- Hf6CN in P312: DFT-r2SCAN density of states within about 0.4 eV of the Fermi energy 0.598 states/eV per atom, isotropic shear modulus μ (Hill approximation) 84.43 GPa, Young's modulus E in the Hill approximation 215.0 GPa, ΔE_mix vs. P6322 Hf3N and P6322 Hf3C -1.786 meV atom⁻¹, Hill-averaged Poisson ratio 0.274, polycrystalline P-wave velocity 4.583 km s⁻¹
- hexagonal Mg-La-Sn compound MgLaSn in P6_3/mmc: r²SCAN-L density of states within about 0.4 eV of the Fermi energy 0.347 states/eV per atom